| Crystal | Symmetry | Theory | E_f [eV atom⁻¹] |
|---|---|---|---|
| BaBi2O6 | No. 162 | r2SCAN | -1.5 |
| TiNbSn2 | No. 191 | r2SCAN | -0.2 |